{"formula": "ZrTi3Pt4Pd8", "sg": "I4/mmm", "xc": "MS-B86bl", "remark": "doubtful: it includes the strain energy of another functional's geometry", "ΔE_mix vs. P4/mmm ZrPtPd2 and P4/mmm TiPtPd2 [meV atom⁻¹]": 4.873}